Computed values

Task: estimate the hybrid DFT (HSE06) result for a C–C defect pair (C_{i}–C_{i}) in 4H-carborundum in P63mc (in its lowest form at each charge) (remark: not checked against measurements).
Answer: lowest principal value of the elastic dipole tensor for q = +2, E_F = E_VBM (positive = expansive) 6.2 eV, intermediate principal double-force moment of the defect (elastic dipole, positive = expansive), charge +2, Fermi level at the top of the valence band 21.7 eV and maximum eigenvalue of the elastic dipole tensor P_ij for q = +2 and E_F = E_VBM (positive = expansive) 56.2 eV

Q: What does DD-r²SCAN give for a Zn–Sb defect pair (Zn_{Si}–Sb_{Si}) in elemental silicon (Si) (in its lowest form at each charge)?
A: The lowest principal value of the elastic dipole tensor for q = -1, E_F = E_VBM (positive = expansive) is 7.1 eV, the intermediate principal double-force moment of the defect (elastic dipole, positive = expansive), charge -1, Fermi level at the top of the valence band is 8.0 eV and the maximum eigenvalue of the elastic dipole tensor P_ij for q = -1 and E_F = E_VBM (positive = expansive) is 8.0 eV.

Task: estimate the hybrid DFT (HSE06) result for N on O's site next to N on O's site in HfO2 in Pca21 (in its lowest form at each charge) (remark: the supercell may bias an open shell's anisotropy; not checked against measurements).
Answer: lowest principal value of the elastic dipole tensor for q = +3, E_F = E_VBM (positive = expansive) 11.0 eV, intermediate principal double-force moment of the defect (elastic dipole, positive = expansive), charge +3, Fermi level at the top of the valence band 14.4 eV and maximum eigenvalue of the elastic dipole tensor P_ij for q = +3 and E_F = E_VBM (positive = expansive) 24.3 eV

Task: estimate the DD-r²SCAN result for a Si–Si defect pair (Si_{Al}–Si_{Al}) in α-aluminum(III) oxide (in its lowest form at each charge) (remark: the pair may not be bound; not checked against measurements).
Answer: lowest principal value of the elastic dipole tensor for q = +2, E_F = E_VBM (positive = expansive) -14.1 eV, intermediate principal double-force moment of the defect (elastic dipole, positive = expansive), charge +2, Fermi level at the top of the valence band -13.8 eV and maximum eigenvalue of the elastic dipole tensor P_ij for q = +2 and E_F = E_VBM (positive = expansive) 3.9 eV

Task: estimate the DD-r²SCAN result for a vacancy–Na defect pair (V_{Zn}–Na_{Zn}) in sphalerite (zinc monosulfide) (in its lowest form at each charge) (remark: not checked against measurements).
Answer: lowest principal value of the elastic dipole tensor for q = -1, E_F = E_VBM (positive = expansive) -5.8 eV, intermediate principal double-force moment of the defect (elastic dipole, positive = expansive), charge -1, Fermi level at the top of the valence band 4.5 eV and maximum eigenvalue of the elastic dipole tensor P_ij for q = -1 and E_F = E_VBM (positive = expansive) 6.4 eV

Task: estimate the hybrid DFT (HSE06) result for an Y–Mg defect pair (Y_{Zr}–Mg_{Hf}) in hafnium zirconate (HfZrO4) in Pc (an ordered alloy, in its lowest form at each charge) (remark: the pair may not be bound; not checked against measurements).
Answer: lowest principal value of the elastic dipole tensor for q = -3, E_F = E_VBM (positive = expansive) 6.1 eV, intermediate principal double-force moment of the defect (elastic dipole, positive = expansive), charge -3, Fermi level at the top of the valence band 16.4 eV and maximum eigenvalue of the elastic dipole tensor P_ij for q = -3 and E_F = E_VBM (positive = expansive) 18.9 eV

Q: What does DFT (r2SCAN) give for a Ge–Ga defect pair (Ge_{Zr}–Ga_{Zr}) in monoclinic zirconium(IV) oxide in P21/c (in its lowest form at each charge) (remark: not checked against measurements)?
A: The lowest principal value of the elastic dipole tensor for q = -1, E_F = E_VBM (positive = expansive) is -18.2 eV, the intermediate principal double-force moment of the defect (elastic dipole, positive = expansive), charge -1, Fermi level at the top of the valence band is -5.6 eV and the maximum eigenvalue of the elastic dipole tensor P_ij for q = -1 and E_F = E_VBM (positive = expansive) is 1.6 eV.

Q: What does hybrid DFT (HSE06) give for a vacancy–S defect pair (V_{Ga}–S_{As}) in gallium monoarsenide (GaAs) (in its lowest form at each charge)?
A: The lowest principal value of the elastic dipole tensor for q = -1, E_F = E_VBM (positive = expansive) is -11.4 eV, the intermediate principal double-force moment of the defect (elastic dipole, positive = expansive), charge -1, Fermi level at the top of the valence band is -6.2 eV and the maximum eigenvalue of the elastic dipole tensor P_ij for q = -1 and E_F = E_VBM (positive = expansive) is -3.0 eV.